Calculated properties

With PW91, we obtain for the (10-11) surface of AgAl in R-3m (7.7 Å film) (remark: doubtful) a near-Fermi-level density of states (DOS, window half-width ≈ 0.2 eV) of 0.358 states/eV per atom.

With PBE, we obtain for orthorhombic NiGe in Pnma, no. 62 a near-Fermi-level density of states (DOS, window half-width ≈ 0.2 eV) of 0.305 states/eV per atom.

Calculations on VAl in P4/mmm, no. 123 with SCAN yield a near-Fermi-level density of states (DOS, window half-width ≈ 0.2 eV) of 0.597 states/eV per atom and an average vF of 3.966 10⁵ m/s.

Calculations on the (010) face of cubic PdSe2 (12.5 Å film) with PBE yield a near-Fermi-level density of states (DOS, window half-width ≈ 0.2 eV) of 0.456 states/eV per atom.

Calculations on the (010) face of CoPtSi2 in Pmc2_1, no. 26 (17.7 Å film) with PBEsol yield a near-Fermi-level density of states (DOS, window half-width ≈ 0.2 eV) of 0.295 states/eV per atom.

Calculations on the (100) face of Mo3Ag2 in C2/m, no. 12 (6.8 Å film) with r2SCAN+SOC yield a near-Fermi-level density of states (DOS, window half-width ≈ 0.2 eV) of 0.956 states/eV per atom.

With PBE, we obtain for the (001) face of rock-salt HfN (9.1 Å film) a near-Fermi-level density of states (DOS, window half-width ≈ 0.2 eV) of 0.466 states/eV per atom.

With PBE, we obtain for the (110) face of Mo5As4 in I4/m, no. 87 (13.5 Å film) a near-Fermi-level density of states (DOS, window half-width ≈ 0.2 eV) of 0.566 states/eV per atom.